Simulation summary

## WPt₄Ag₃ (#139)
PET-OMat-S (machine-learned potential) results
formation energy: 0.0 eV/atom

## Ni₃Pd (#44)
MACE-MPA-0 (machine-learned potential) results
formation energy: 0.1 eV/atom